[MACE-MPA-0 (machine-learned potential)] CuPt-ordered In0.5Ga0.5As, +2% biaxial strain in the (0001) plane: wavenumber of the lowest-lying optical phonon at the Brillouin zone centre (negative if imaginary) = 51.38 cm-1
[DFT-r2SCAN] ordered InAs0.5P0.5 [P-4m2, no. 115]: wavenumber of the lowest-lying optical phonon at the Brillouin zone centre (negative if imaginary) = 60.97 cm-1
[r²SCAN+rVV10] ZrMoS4 [P-6m2, no. 187]: wavenumber of the lowest-lying optical phonon at the Brillouin zone centre (negative if imaginary) = 25.27 cm-1
[GFN1-xTB (tight binding)] ordered InSb0.25P0.75 [P-43m, no. 215], +1.6% biaxial strain in the (001) plane: wavenumber of the lowest-lying optical phonon at the Brillouin zone centre (negative if imaginary) = 27.05 cm-1